Computed values

With SCAN+rVV10, we obtain for hexagonal Ge2Bi2Te5 [P-3m1] a computed ε(lowest unoccupied) − ε(highest occupied) of 0.000 eV. Calculations on the Rh5Cu(110) surface [P4/mmm] (film thickness 7.6 Å) with rev-vdW-DF2 yield a workfunction of 5.36 eV. Calculations on the IrAl3(001) surface [Cmcm] (film thickness 4.2 Å) with r2SCAN meta-GGA yield a near-Fermi-level density of states (DOS, window half-width ≈ 0.2 eV) of 0.540 states/eV per atom. Calculations on neutral Cu at an interstitial site in TiAgF6 [P-1] (supercell of 32 atoms) with r2SCAN meta-GGA (remark: doubtful) yield a net μ_spin per cell of 1 Bohr magnetons. Calculations on Ti replacing Zr (next to 3 Ir and 4 P) in Zr2IrP [P-1] (1 out of 16) with optB88-vdW (remark: doubtful: it includes the strain energy of another functional's geometry) yield a ΔE_sub of 0.57 eV. With SCAN+rVV10, we obtain for a neutral Sc interstitial in Fr2ScInCl6 [Fm-3m] (30 atoms per supercell, pure elements as reference) (remark: doubtful: it includes the strain energy of another functional's geometry) a formation energy E_f of 2.72 eV. Calculations on the MgZrPtAg(110) surface [F-43m] (film thickness 7.0 Å) with HSE06 hybrid DFT yield a workfunction of 3.93 eV. With MS-B86bl, we obtain for P replacing O (next to 3 V) in CaV2O5 [P2_1/m] (1 out of 20) (remark: doubtful: it includes the strain energy of another functional's geometry) a ΔE_sub of 5.95 eV. Calculations on K substituting for La (next to 3 As and 3 Se) in La8As4PSe3 [R-3m] (1 in 16) with mBEEF yield a near-Fermi-level density of states (DOS, window half-width ≈ 0.4 eV) of 0.309 states/eV per atom. Calculations on LaYNi7 [R3m] with MACE-MPA-0 (machine-learned potential) yield an arithmetic mean of the Voigt and Reuss shear moduli of 51.66 GPa, a Hill Young's modulus E_H of 135.9 GPa, a highest Gamma-point phonon wavenumber of the calculated cell of 280.5 cm⁻¹, an excess enthalpy over a mechanical mixture of R-3m Y2Ni7 and R-3m La2Ni7 of 5.825 meV/atom, a Hill-averaged Poisson ratio of 0.315 and a longitudinal wave velocity of the polycrystalline aggregate of 4.883 km s⁻¹. With GGA-PBEsol, we obtain for N replacing C (site 5 of 6) in Ta2TiSi3C6 [P3m1] (1 out of 18) a ΔE_sub of -1.92 eV. With GGA-PBEsol, we obtain for the (10-10) surface of Pd2NiAu [R-3m] (4.8 Å film) a workfunction of 5.24 eV. With AM05, we obtain for the (100) surface of BaAgSF [P4/nmm] (8.4 Å film) an electron affinity (EA) of 2.09 eV. With GGA-PBEsol, we obtain for Sc2RuZn4 [P4/nmm] a near-Fermi-level density of states (DOS, window half-width ≈ 0.4 eV) of 0.285 states/eV per atom, an arithmetic mean of the Voigt and Reuss shear moduli of 63.68 GPa, a Hill Young's modulus E_H of 161.2 GPa, an elastic stiffness coefficient c11 of 192.4 GPa, an elastic stiffness coefficient c12 of 87.99 GPa and an elastic stiffness coefficient c13 of 67.85 GPa. Calculations on the (101) surface of Ta4GaB [P4/mcc] (9.6 Å film) with PET-MAD-S 1.6 (machine-learned potential) yield a surface energy σ of 2.94 J/m2. With r2SCAN meta-GGA, we obtain for Se replacing S in Mg3ZnS4 [P-43m] (1 out of 16) an a-axis length of 5.612 Å, an average nearest-neighbor distance at the 4-coordinate dopant site of 2.519 Å and a lattice volume change on a per-atom basis of 0.932 %. Calculations on a neutral Se vacancy in C3Se2Cl4 [P21/m] (36-atom cell, from the pure elements) with DFT-LDA (remark: doubtful: it includes the strain energy of another functional's geometry) yield a formation energy E_f of 1.79 eV. Calculations on the Ti3Au4Al(100) surface [I4/mmm] (film thickness 8.8 Å) with r2SCAN meta-GGA yield a net magnetic moment μ of 0.38 Bohr magnetons per atom. With r2SCAN meta-GGA, we obtain for the YScPd2(110) surface [Fm-3m] (film thickness 7.1 Å) a surface energy σ of 1.15 J/m2. With r2SCAN meta-GGA, we obtain for the Ga2PAs(010) surface [P2_1/m] (film thickness 9.8 Å) a surface energy σ of 0.85 J/m2. With rVV10, we obtain for Pd replacing Cu in TlCuS [P4/nmm] (1 out of 8) a computed ε(lowest unoccupied) − ε(highest occupied) of 0.000 eV. With r2SCAN meta-GGA, we obtain for a neutral missing Sc atom (next to 2 Sc, 4 Si and 8 Zn) in Sc2Zn3Si [Fmmm] (supercell of 36 atoms) a near-Fermi-level density of states (DOS, window half-width ≈ 0.4 eV) of 0.485 states/eV per atom. With SevenNet-l3i5+D3(BJ) (machine-learned potential), we obtain for BaOsF6 [R-3m] a bulk modulus B of 49 GPa. Calculations on K2O [P4_2/mnm] with PBE0 yield a computed VBM–CBM gap of 2.53 eV.